Computed values

GGA-PBE run on 6H-SiC [P63mc], V substituting for Si (site 2 of 3), 1 in 24 finished: ΔE_sub = 2.22 eV
GGA-PBEsol run on Y2PCl3 [P4/mmm], Si substituting for P, 1 in 4 finished: ΔE_sub = 1.88 eV
GGA-PBE run on cubic Zr4Co7Si6 [Im-3m], platinum substituting for cobalt (PtCo) (6-fold site), 1 in 14 (remark: doubtful: it includes the strain energy of another functional's geometry) finished: ΔE_sub = -0.94 eV
GGA-PBEsol run on rhombohedral WSiC2 [R3m], boron substituting for silicon (BSi), 1 in 7 finished: ΔE_sub = 1.19 eV
WC run on orthorhombic InSc2N3 [Amm2], lead substituting for indium (PbIn) (site 1 of 2), 1 in 4 (remark: doubtful: it includes the strain energy of another functional's geometry) finished: ΔE_sub = 2.37 eV
SevenNet-0 (machine-learned potential) run on M'-YTaO4 [P2/c], Cl substituting for O (4-fold site), 1 in 16 finished: ΔE_sub = 4.44 eV
r²SCAN run on tetragonal AuAg9In2 [P4/mmm], cadmium substituting for indium (CdIn), 1 in 4 (remark: doubtful) finished: ΔE_sub = -0.07 eV
GGA-PBE run on rhombohedral IGZO (InGaZnO4) [R3m], nitrogen substituting for oxygen (NO) (next to 1 Ga and 3 Zn), 1 in 16 finished: ΔE_sub = 4.71 eV
r2SCAN+rVV10 run on orthorhombic ordered Sn0.75Ge0.25O2 [Immm], indium substituting for tin (InSn) (site 2 of 2), 1 in 6 (remark: doubtful: it includes the strain energy of another functional's geometry) finished: ΔE_sub = 2.68 eV
PET-OMat-S (machine-learned potential) run on aurostibite (gold diantimonide), silicon substituting for antimony (SiSb), 1 in 16 finished: ΔE_sub = 0.39 eV
GGA-PBEsol run on CdZn2S3 [R3], Li substituting for Zn (site 2 of 2), 1 in 8 (remark: doubtful: it includes the strain energy of another functional's geometry) finished: ΔE_sub = 0.44 eV
GGA-PBEsol run on tetragonal WSi2 [I4/mmm], Ta substituting for W, 1 in 9 finished: ΔE_sub = -0.18 eV
GGA-PBEsol run on GaAlAs2 [P3m1], Zn substituting for Ga (site 2 of 3), 1 in 9 finished: ΔE_sub = 0.79 eV
SevenNet-l3i5 (machine-learned potential) run on D019 NbCo3, titanium substituting for niobium (TiNb), 1 in 6 finished: ΔE_sub = -0.40 eV
GGA-PBEsol run on trigonal ordered CdS0.5Se0.5 [P3m1], gallium substituting for cadmium (GaCd) (next to 1 S and 3 Se), 1 in 16 finished: ΔE_sub = 0.64 eV
PBE+D3(BJ) run on rhombohedral antimony trisulfide (Sb2S3) [R-3m], iodine substituting for sulfur (IS) (3-fold site), 1 in 21 finished: ΔE_sub = 0.38 eV